DFT results

[r2SCAN] orthorhombic CoNiSi₂ (space group Pmn2₁, orthorhombic), Sb atom occupying a Si lattice site (site 2 of 2), doped with 12.5% antimony, biaxially strained by -1.5% in the ordered crystal's own (100) plane: N(E) within ~0.4 eV of EF = 0.290 states/eV per atom
[RPBE] In2GaSb3 (space group P3m1) (remark: doubtful): N(E) within ~0.4 eV of EF = 0.036 states/eV per atom
[PBE] rhombohedral CoNi₃Si₄ (space group R3, rhombohedral), Al atom occupying a Si lattice site (next to 1 Co, 6 Ni and 6 Si), Al doping level: 12.5% (remark: doubtful: the average over energy may be far from the value at the Fermi level itself, and can even change the other way): N(E) within ~0.4 eV of EF = 0.332 states/eV per atom
[WC] monoclinic Ta₂NbPC₂ (space group Pm, monoclinic): N(E) within ~0.4 eV of EF = 0.558 states/eV per atom
[PBE] tetragonal CaCuO₂ (space group P4/mmm, tetragonal), Sb atom occupying a Ca lattice site, sublattice concentration 1/8: N(E) within ~0.4 eV of EF = 0.177 states/eV per atom
[PBE] rock-salt TiN (space group Fm-3m), neutral C interstitial, 32-atom cell: N(E) within ~0.4 eV of EF = 0.385 states/eV per atom
[PBEsol] SeS (space group P4/mmm): N(E) within ~0.4 eV of EF = 0.522 states/eV per atom
[PBE+D3(BJ)] trigonal Pt₃TeSe₅ (space group P3m1, trigonal), neutral vacancy on the Se sublattice (site 4 of 5), 36 atoms per supercell: N(E) within ~0.4 eV of EF = 0.309 states/eV per atom
[r2SCAN] tetragonal FeCoPtNi (space group P4/mmm, tetragonal): N(E) within ~0.4 eV of EF = 0.642 states/eV per atom, degree of spin polarisation around EF = -50.60 %, maximum spin magnetic moment on a single atom = 3.193 μB
[r2SCAN] monoclinic SnSi₄Ge₂C₃ (space group Cm, monoclinic): N(E) within ~0.4 eV of EF = 0.099 states/eV per atom
[RPBE] LiTi2O4 (space group Imm2), H substituting for O (site 3 of 4), 1 in 20: N(E) within ~0.4 eV of EF = 0.259 states/eV per atom
[PBE] monoclinic ZrGa₃ (space group C2/m, monoclinic), neutral B interstitial, 32 atoms per supercell: N(E) within ~0.4 eV of EF = 0.296 states/eV per atom
[LAK] Ti2NbMoN4 (space group P3m1): N(E) within ~0.4 eV of EF = 0.372 states/eV per atom, degree of spin polarisation around EF = -3.12 %, maximum spin magnetic moment on a single atom = 0.546 μB
[PBE] rhombohedral HfZrCN (space group R3m, rhombohedral), Sn atom occupying a Zr lattice site, sublattice concentration 1/7: N(E) within ~0.4 eV of EF = 0.260 states/eV per atom
[PBE] monoclinic InTaS₂Se₂ (space group P2₁/c, monoclinic): N(E) within ~0.4 eV of EF = 0.334 states/eV per atom
[PBEsol] monoclinic Ba₄FeNiO₈ (space group Pc, monoclinic): N(E) within ~0.4 eV of EF = 0.382 states/eV per atom, degree of spin polarisation around EF = 35.40 %, maximum spin magnetic moment on a single atom = 2.762 μB
[LDA] FeCuIr4Se8 (space group F-43m), neutral Se vacancy (next to 1 Cu and 3 Ir), 28-atom cell (remark: not the ground state): N(E) within ~0.4 eV of EF = 0.544 states/eV per atom, degree of spin polarisation around EF = -26.59 %, M_tot per cell = 7.303 μB, maximum spin magnetic moment on a single atom = 3.182 μB
[LDA] TiSSe (space group P-3m1), Br substituting for S, 1 in 8 (remark: doubtful): N(E) within ~0.4 eV of EF = 0.463 states/eV per atom
[optB88-vdW] trigonal SnGeSi (space group P3m1, trigonal): N(E) within ~0.4 eV of EF = 0.070 states/eV per atom
[PBE] cubic Nb₆PbSn (space group Pm3̄, cubic), neutral Nb-on-Sn antisite, 32 atoms per supercell: N(E) within ~0.4 eV of EF = 0.985 states/eV per atom
[PBEsol] cubic NiTi₂ (space group Fm3̄m, cubic), neutral Ni-on-Ti antisite, 24 atoms per supercell: N(E) within ~0.4 eV of EF = 1.420 states/eV per atom
[GFN1-xTB (tight binding)] monoclinic ordered NbWS₃.₅Se₀.₅ (space group Pm, monoclinic): N(E) within ~0.4 eV of EF = 0.529 states/eV per atom
[PBE] GaBSb2 (space group P3m1), Zn substituting for B (site 1 of 2), 1 in 18: N(E) within ~0.4 eV of EF = 0.080 states/eV per atom
[PBE+SOC] Ta3NbS8 (space group C2/m): N(E) within ~0.4 eV of EF = 0.456 states/eV per atom